Calculated properties

Nb₂GaC MAX phase [P6₃/mmc], silicon on the gallium site (Si_Ga), substitution level 1/8
functional: DFT-LDA
remark: doubtful: it includes the strain energy of another functional's geometry
substitution energy: -0.1 eV

Ta-Nb compound Ta₃Nb₂ [I4/mmm], molybdenum on the tantalum site (Mo_Ta) (next to 4 Nb and 4 Ta), substitution level 1/15
functional: r2SCAN meta-GGA
density of states within about 0.4 eV of the Fermi level: 1.271 states/eV per atom

titanium palladium antimonide Ti₅PdSb₂ [C2/c], niobium on the titanium site (Nb_Ti) (6-fold site), substitution level 1/20
functional: r²SCAN+SOC
density of states within about 0.4 eV of the Fermi level: 1.074 states/eV per atom

magnesium mercury zinc sulfide MgHgZnS₃ [C2], gold on the mercury site (Au_Hg), substitution level 1/5
functional: MN15
remark: doubtful
calculated widest gap near the Fermi level: 2.380 eV

Zr2PbO2 [I4/mmm], Hf substituting for Zr, 25% Hf
functional: r²SCAN+rVV10
density of states within about 0.4 eV of the Fermi level: 0.408 states/eV per atom

Sb₄STe₅ [C2/m]
functional: DFT-LDA
remark: doubtful: it includes the strain energy of another functional's geometry
energy of formation: -0.1 eV/atom

In₂GaPAs₂ [Pm], neutral indium on the gallium site (In_Ga) (next to 3 As and 1 P), 24-atom cell, chemical potentials of the pure elements
functional: HSE06 hybrid DFT
remark: doubtful: it includes the strain energy of another functional's geometry
defect formation energy: 0.1 eV

tungsten molybdenum selenide WMo₃Se₈ [Imm2], neutral selenium vacancy (V_Se) (site 2 of 4), periodic cell with 24 atoms
functional: CAM-B3LYP
calculated widest gap near the Fermi level: 2.631 eV
calculated gap between filled and empty levels: 2.631 eV